{"compound": "PtAl", "space_group": "P2_13, No. 198", "system": "self-supporting film (orientation (100), thickness 0.73 nm), 6 atomic layers, both faces Al/Pt-terminated and cut 0.92 Å above the next Al/Pt layer, with 4.2 F atoms/nm² adsorbed in an ordered layer on the top face", "method": "DFT-r2SCAN", "remark": "not checked against measurements", "E_ads per F atom (vs. ½ F2, negative = exothermic, ZPE excluded) [eV]": -4.11}
{"compound": "NbP", "space_group": "I4_1md, No. 109", "system": "self-supporting film (orientation (112), thickness 0.66 nm), 6 atomic layers, unlike faces with the top one Nb-terminated, with 3.4 F atoms/nm² adsorbed in an ordered layer on the top face", "method": "RPBE on rescaled r²SCAN geometries", "remark": "not checked against measurements", "E_ads per F atom (vs. ½ F2, negative = exothermic, ZPE excluded) [eV]": -4.45}